| Formula | Symmetry | Method | Result |
|---|---|---|---|
| Cs2PtCl4F2 | I4/mmm, no. 139 | r2SCAN+rVV10 shifted to the HSE06 gap | onset of direct absorption at 1 per μm 4.10 eV; calculated onset above band gap 0.90 eV; onset of direct absorption at 10 per μm 4.29 eV; direct absorption at 589 nm 0.00 per μm; efficiency of an ideal solar cell 0.5 μm thick by direct absorption 0.5 % |
| Zn2GaPN4 | I-4 | DFT-r2SCAN | electron density of states mass 0.30 m_e; effective density of conduction states at 300 K 4.1e+18 per cm³; distance to the next conduction band 0.95 eV; hole mass 1.1 m_e; hole density of states mass 2.9 m_e; effective density of valence states at 300 K 1.2e+20 per cm³ |
| monoclinic ThNb<sub>3</sub>O<sub>9</sub> | P2<sub>1</sub>/m, no. 11 | DFT-r2SCAN | calculated band gap with spin-orbit coupling 0.00 eV |
| orthorhombic Tl<sub>2</sub>MgFeF<sub>6</sub> | Immm, no. 71 | r2SCAN+U | sizes of spin moments (with spin-orbit coupling, Fe) 3.52 μB |